When inverse spinel diiron nickel tetraoxide (Imma) is calculated with r2SCAN+rVV10 (remark: in the model cell's axes, which needn't be the real crystal's), the c11 is 318 GPa, the c12 is 138 GPa, the c13 is 155 GPa, the c33 is 276 GPa, the c44 is 78.3 GPa and the c66 is 60.1 GPa.